| Formula | System | Method | Remark | Result |
|---|---|---|---|---|
| dehydrated amorphous SiO2 with strained, exposed Si sites and 1.4 free OH/nm² | N atom (bonded to H, C and Si; accepting an H bond from O, donating an H bond to O) of intact adsorbed SiH2(NHtBu)2, coverage 0.69 per nm² | r2SCAN+rVV10 | one small patch, and a learned potential made the glass; the surface is metastable, as it has a lower form | d_N-H 1.02 Å; d_N-C 1.49 Å; d_N-Si 1.72 Å; d(H···A) of the H-bond accepted from O 1.90 Å; H···O hydrogen-bond length (as donor) 2.26 Å; Δz above the uppermost heavy atom of the adsorbate-free surface 1.2 Å |
| bare GaN(10-10) | surface N atom (bonded to H and 3 Ga; level with the adsorbate-free surface's top heavy atom) beside the adsorbed product of the step N2H4 → NHNH2* + H* (N2H4 dissociates at a bond to H), coverage 1.01 per nm² | r2SCAN+rVV10 | the product may have lower forms | d_N-H 1.02 Å; smallest bonded N–Ga distance 1.94 Å; longest N–Ga bond length 1.96 Å |
| amorphous HfO2 with 6.7 OH per nm² | N atom (in a molecule with no bond to the surface; bonded to H and 2 Si; accepting an H bond from O, donating an H bond to O) of intact adsorbed SiMe3(NHSiMe3), coverage 0.84 per nm² | r2SCAN+rVV10 | one small patch, and a learned potential made the glass | d_N-H 1.02 Å; d_N-Si 1.75 Å; d(H···A) of the H-bond accepted from O 1.88 Å; H···O hydrogen-bond length (as donor) 2.29 Å; Δz above the uppermost heavy atom of the adsorbate-free surface 0.7 Å |
| O-precovered Ru(0001) (0.25 ML, hcp sites, 2×2) | N atom (bonded to H and 2 C, and to Ru of the surface; donating an H bond to O) of intact adsorbed HNEt2, coverage 0.99 per nm² | r2SCAN+rVV10 | - | d_N-H 1.02 Å; d_N-C 1.49 Å; N–Ru bond length to the surface 2.31 Å; H···O hydrogen-bond length (as donor) 2.04 Å; Δz above the uppermost heavy atom of the adsorbate-free surface 1.2 Å |